First-principles data

r2SCAN-D4/SMD//B3LYP-D4 gives the aqueous-phase oxidation of GeF3-SnH3 (a cluster representing GeSn) at the Ge-Sn bond by the HO2⁻ ion (reactants plus 3 explicit H2O, etchant conc. 1 M, multistep oxidative route) (remark: this method missed its lab check; no saddle was found, so a constrained structure stands in for it; in ωB97M-V/SMD it lies below a neighboring minimum, so is no barrier from that side) a Gibbs energy of the first transition state relative to the separated reactants (Ge-O forms, 25 °C) of 55.2 kJ/mol.
r2SCAN-D4/SMD//B3LYP-D4 gives the aqueous cleavage of the Si-N bond of Si(NH2)3-N(SiH3)2 (a cluster model of silicon nitride) by NH2O⁻ (3 further explicit waters, etchant at 1 mol/L, associative path) (remark: this method missed its lab check; no saddle was found, so a constrained structure stands in for it) a Gibbs energy of the first transition state relative to the separated reactants (Si-O forms, 25 °C) of 39.9 kJ/mol.